Simulation summary

r2SCAN+D4 gives AlICl₆ [P2₁, No. 4] a principal component of the electric field gradient at the chlorine nucleus of 37.47 10²¹ V/m², an EFG asymmetry parameter η at Cl of 0.20, a chlorine-35 nuclear quadrupole resonance (NQR) frequency of 37.25 MHz and a ³⁵Cl NQCC of 74.02 MHz. r2SCAN predicts that LiCu₂Ga [Fm3̄m, No. 225] has a formation energy per atom of -0.19 eV per atom. r2SCAN gives YGe2 [I41/amd] a density of 5.96 g/cc and a total DOS at the Fermi energy of 0.35 per eV per atom. r2SCAN predicts that BaCu₃Te₃ [P4/nmm, No. 129] has a formation energy per atom of -0.53 eV per atom. rev-vdW-DF2 gives TaWTe4 [P-6m2] a density of 9.24 g/cc, a formation energy with respect to competing phases of 40 meV per atom and a total DOS at the Fermi energy of 0.69 per eV per atom. r2SCAN predicts that palladium diselenide [Pnnm, No. 58] has a net spin moment of 0.00 μ_B/atom. PBE gives Sc₆RuSb₂ [P6̄2m, No. 189] a current spin polarisation (positive for majority spin) of 0.0 % and a plasma frequency anisotropy ω_p,max/ω_p,min of 1.14. r2SCAN+rVV10 gives CoTeSeBr2 [Pm] a calculated band gap of 0.00 eV. r2SCAN predicts that SrLa4Ti4O15 [P-3c1] has a density of 6.08 g/cc, a formation energy with respect to competing phases of 9 meV per atom and a cohesive energy per atom of 6.89 eV per atom. r2SCAN+rVV10 predicts that Th₅SiBi₃ [P6₃/mcm, No. 193] has a formation energy per atom of -0.77 eV per atom. r2SCAN predicts that HfMn2B4 [Immm] has a maximum local magnetic moment of 2.45 Bohr magnetons, a J_s of 0.87 T, a magnitude of the spin polarization at the Fermi level of 6 % and a lowest energy among non-FM spin configurations, referenced to FM of 16 meV per magnetic atom. an optimally tuned hybrid (PBE-based) predicts that PbSb2O6-type strontium metaantimonate has a tuned amount of Fock exchange in the short range of 26.8 % and a ⟨r²⟩ − ⟨r⟩² of the Wannier function used for tuning of 0.89 Å².